- the aqueous cleavage of the Si-N bond of Si(NH2)F2-N(SiH3)2 (a cluster model of silicon nitride) by F⁻ with NH4⁺, 3 further explicit waters, etchant at 1 mol/L, its parts already together, associative path: ωB97M-V/SMD//B3LYP-D4 (remark: this method missed its lab check) G$_{rel}$ of the 4th TS (H transfer, 25 °C, zero at separated reactants) -25.5 kJ/mol, ΔG of adduct intermediate IM4 with respect to the separate reactants at 25 °C -28.9 kJ/mol, relative free energy ΔG of the Si–N bond-breaking transition state TS5 at 25 °C (separated reactants taken as zero) -17.9 kJ/mol, Gibbs free energy change from the separated reactants to the product complex at 25 °C -72.7 kJ/mol